Calculated properties

Q: What does PBEsol on HSE06 geometries give for a vanadium-on-silicon substitution complexed with a scandium-on-silicon substitution in 4H-SiC (4H polytype, charge +1, spin 1/2, on the quasi-cubic site of Si and the quasi-cubic site of Si, about C1 symmetry, nucleus: V with 4 C at 1.83 to 1.93 Å, part of the defect, 5.13 Å from the atom with the most spin) (remark: transition-metal guests' couplings missed their lab check)?
A: The Fermi contact contribution to the ⁵¹V hyperfine coupling is 2.73 MHz and the dipolar ⁵¹V hyperfine coupling T (A∥ = a_iso + 2T) is -0.26 MHz.